tetragonal LaAuO (101) (space group P4/nmm, tetragonal), slab thickness = 7.0 Å
functional: GGA-PBEsol
surface energy σ: 0.7 J/m^2

Ta4Nb5 (space group I4/mmm), (100) surface, 9.8 Å film
functional: GGA-PBEsol
surface energy σ: 2.7 J/m^2